- PtLi2Sb [F-43m]: DFT-r2SCAN volume 15.7 Å³ per atom
- CuTlCs2GeTe4 [P212121], temperature: 300: Boltzmann equation in PET-MAD, on a structure that the potential relaxed and DFT didn't mean lattice thermal conductivity at 300 K by the Boltzmann equation in a learned potential 0.20 W/(m K), lattice thermal conductivity in its best direction at 300 K by the Boltzmann equation in a learned potential 0.23 W/(m K), lattice thermal conductivity in its worst direction at 300 K by the Boltzmann equation in a learned potential 0.17 W/(m K), ratio of the best direction's lattice thermal conductivity to the worst's at 300 K by the Boltzmann equation in a learned potential 1.33, mean lattice thermal conductivity with one isotope of each element at 300 K by the Boltzmann equation in a learned potential 0.20 W/(m K), mean width of the phonons, as a share of their frequency, at 300 K by the Boltzmann equation in a learned potential 7.06 %
- ThGd2CaAs4 [P2/c]: r²SCAN+rVV10 energy of formation -1.67 eV per atom
- In6Ga [P21/c]: DFT-r2SCAN volume 25.8 Å³ per atom